Computed values

| crystal | case | theory | result |
|---|---|---|---|
| gaseous W(C12H10N3)2(NtBu)2 (C12H10N3 has SMILES c1ccc(N=N[N-]c2ccccc2)cc1) | from the crystal with space group P-1, 2 formula units per primitive cell | rev-vdW-DF2 | dipole moment 0.74 D; average W–N bond length 2.071 angstrom |
| isolated neutral P–Se diatomic system | for the lowest state found, signed by the polarity of the selenium end | scalar-relativistic r2SCAN | μ(R = 0.2 Å) -0.12 D; μ(R = 0.25 Å) -0.29 D; μ(R = 0.3 Å) -3.90 D; μ(R = 0.35 Å) -0.90 D; μ(R = 0.4 Å) -1.08 D; μ(R = 0.45 Å) -1.10 D |